First-principles data

Mg<sub>2</sub>Zn<sub>2</sub>S<sub>3</sub>Se (P3m1, trigonal) by HSE06@PBE → calculated minimum direct energy gap 3.042 eV
Hf<sub>3</sub>N<sub>4</sub> (I-43d, cubic), +0.8% biaxial strain in the (001) plane by DFT-PBEsol → calculated minimum direct energy gap 1.821 eV; vs measured: unstrained Hf3N4 (cubic (c-Hf3N4), I-43d): band gap 1.8 eV
Y6ScInN8 (R-3m), -2% biaxial strain in the (10-10) plane by DFT-PBEsol → calculated minimum direct energy gap 0.668 eV
Sn<sub>5</sub>O<sub>6</sub> (P2<sub>1</sub>/c, monoclinic) by PBE0 → calculated minimum direct energy gap 3.240 eV
Li<sub>3</sub>Bi<sub>2</sub>PS<sub>6</sub> (P-3m1, trigonal) by DFT (LDA) → calculated minimum direct energy gap 0.498 eV
GaAlSe<sub>3</sub> (C2/m, monoclinic) by PBEsol+D3(BJ) → calculated minimum direct energy gap 0.236 eV
tetragonal CaTiO<sub>3</sub>, -2.4% biaxial strain in the (001) plane by DFT-PBE → calculated minimum direct energy gap 2.268 eV; vs measured: unstrained CaTiO3 (orthorhombic perovskite, Pnma): smallest direct gap 3.5 eV (Gamma-Gamma, approximate)
ZnSiN<sub>2</sub> (R3m, rhombohedral) by GW (G0W0@PBE) → calculated minimum direct energy gap 1.807 eV
Ge<sub>2</sub>SiN<sub>4</sub> (Cc, monoclinic), -0.75% biaxial strain in the (001) plane by PBE0@PBE → calculated minimum direct energy gap 5.089 eV
CaCl2-type CaBr<sub>2</sub> (Pnnm, orthorhombic), -2.4% biaxial strain in the (100) plane by B3LYP → calculated minimum direct energy gap 6.175 eV
ordered NaBr<sub>0.25</sub>Cl<sub>0.75</sub> (Pm-3m, cubic), +1.5% biaxial strain in the (001) plane by DFT-PBE → calculated minimum direct energy gap 4.649 eV
RbCaBr<sub>2</sub>I (Pmma, orthorhombic) by HSE06@PBE → calculated minimum direct energy gap 4.420 eV
In<sub>2</sub>AlSb<sub>3</sub> (C222<sub>1</sub>, orthorhombic) by DFT (r2SCAN) → calculated minimum direct energy gap 0.668 eV
HAlO<sub>2</sub> (Cmc2<sub>1</sub>, orthorhombic), +1.6% biaxial strain in the (010) plane, other dimensions held by mBJ → calculated minimum direct energy gap 7.524 eV
monoclinic Na<sub>3</sub>ScF<sub>6</sub> by DFT-PBEsol → calculated minimum direct energy gap 6.957 eV
YSc2Ga3N6 (Cm), on the lattice of YSc2In3N6 by DFT (r2SCAN) → calculated minimum direct energy gap 1.869 eV